1. Fe7Pd9 in I4/mmm, -0.5% biaxial strain in the (110) plane: DFT (PBEsol) (remark: not the ground state) strain normal to the (110) plane 0.499 %
2. NiAuSn2 in P21/m: PBEsol+DMFT calculated band gap 0.00 eV